Crystal & Symmetry & Case & Functional & Remark & ¹¹⁹Sn isotropic hyperfine parameter [MHz] & A$_{dip}$(¹¹⁹Sn) (A∥ = A$_{iso}$ + 2A_dip) [MHz] \\
\hline
cassiterite (SnO$_2$) & - & Al$_\text{Sn}$–Ta$_\text{Sn}$, charge +1, spin 1/2, about Cs symmetry, nucleus: Sn with 6 O at 2.05 to 2.10 Å, 4.64 Å from the atom with the most spin, mean of 2 alike & PBEsol on HSE06 geometries & the isotropic part lacks core polarization & 44.1 & -0.33 \\
diamond (C) & - & Sn$_\text{C}$–V$_\text{C}$, charge +1, spin 1/2, about C2h symmetry, nucleus: Sn with 6 C at 2.09 to 2.10 Å, part of the defect, 2.09 Å from the atom with the most spin & PBEsol on HSE06 geometries & not a gapped ground state in this method; the isotropic part lacks core polarization & 537 & -16.0 \\
bixbyite In$_2$O$_3$ & Ia$\bar{3}$ & C$_\text{O}$–Sn$_\text{In}$, charge 0, spin 1/2, on the In site with 6 O at a mean 2.18 Å, about C1 symmetry, nucleus: Sn with 5 O at 2.09 to 2.16 Å and 1 C at 2.12 Å, part of the defect, 2.12 Å from the atom with the most spin & r2SCAN on HSE06 geometries & the isotropic part lacks core polarization & 523 & 9.02 \\
monoclinic Ga$_2$O$_3$ & - & Sn$_\text{Ga}$–Zn$_\text{Ga}$, charge +1, spin 1/2, on the Ga site with 4 O at a mean 1.84 Å and the Ga site with 6 O at a mean 2.00 Å, about Cs symmetry, nucleus: Sn with 6 O at 2.01 to 2.10 Å, part of the defect, 3.73 Å from the atom with the most spin & DD-PBE0 on HSE06 geometries & the isotropic part lacks core polarization & 7.68 & -0.44 \\
zinc-blende GaAs & F$\bar{4}$3m & Sn$_\text{Ga}$–V$_\text{As}$, charge +1, spin 1/2, about Cs symmetry, nucleus: Sn with 3 As at 2.71 to 2.73 Å, part of the defect, 3.32 Å from the atom with the most spin & PBEsol on HSE06 geometries & this charge is never the stable one; the isotropic part lacks core polarization & -2151 & -32.2 \\
hexagonal La$_2$O$_3$ & P$\bar{3}$m1 & Sn$_\text{La}$, charge 0, spin 1/2, about C3v symmetry, nucleus: Sn with 4 O at 2.09 to 2.10 Å, part of the defect and with the most spin & r2SCAN on HSE06 geometries & this charge is never the stable one; the isotropic part lacks core polarization & -14081 & -206 \\